{"formula": "hydroxylated monoclinic HfO2(-111), with 2.3 terminal OH and 2.3 bridging OH per nm²", "case": "V atom (in C6H14O3V; bonded to 3 O, and to 2 O of the surface) of the adsorbed product of the step O-H* + VO(OiPr)3 → O-VO(OiPr)2* + iPrOH, coverage 0.76 per nm²", "xc": "HSE06 ΔSCF on r2SCAN+rVV10 geometries", "remark": "its lab check passed, but had no case like this; its calibration, in a metal, may not carry over; the product may have lower forms; less sure, as electrons probably drifted into a level that the hole pulls down; less sure for a transition metal in a compound", "core-level V 2p3/2 binding energy (from the vacuum level of the adsorbate-free surface, calibrated to one measured line) [eV]": 522.25}